{"formula": "amorphous SiO2 with 4.1 OH per nm²", "case": "reaction O-H* + SiPh(OMe)3 → O-Si(OMe)3* + C6H6 (first ligand exchange), 1.45 nm² cell", "xc": "r2SCAN+rVV10", "remark": "one patch of a glass that a learned potential made", "Bader charge of the reacting O atom at the transition state [e]": -1.56, "Bader charge of the reacting H atom at the transition state [e]": 0.25, "Bader charge of the reacting Si atom at the transition state [e]": 3.22, "Bader charge of the reacting C atom at the transition state [e]": -0.59}
{"formula": "clean surface of amorphous HfO2", "case": "etch step *Hf + *OH + HCl(g) → *Hf-Cl + H2O(g) (HCl turning OH into H2O; once the site has reacted with 1 HCl), 1.19 nm² cell", "xc": "r2SCAN+rVV10", "remark": "one patch of a glass that a learned potential made", "Bader charge of the reacting O atom at the transition state [e]": -1.30, "Bader charge of the reacting Cl atom at the transition state [e]": -0.58, "Bader charge of the reacting H atom at the transition state [e]": 0.52}
{"formula": "amorphous Al2O3 with 7.2 OH per nm²", "case": "reaction O-H* + Ru(tmm)(CO)3 → O-Ru(CO)3(tmm·H)* (Ru(tmm)(CO)3 = tricarbonyl(trimethylenemethane)ruthenium) at a full inhibitor layer of ethanol (bound by EtOH + OH* → C2H5O* + H2O; 5.4 per nm²), less one molecule per cell,, 1.11 nm² cell", "xc": "r2SCAN+rVV10", "remark": "one patch of a glass that a learned potential made; the slab has a lower form", "Bader charge of the reacting O atom at the transition state [e]": -1.40, "Bader charge of the reacting H atom at the transition state [e]": 0.42, "Bader charge of the reacting Ru atom at the transition state [e]": 1.06, "Bader charge of the reacting C atom at the transition state [e]": -0.23}